| compound | space group | functional | mean distance between the ruthenium site and the 12 closest atoms [angstrom] |
|---|---|---|---|
| Ru3Al5 | P2/m | r²SCAN | 2.711 |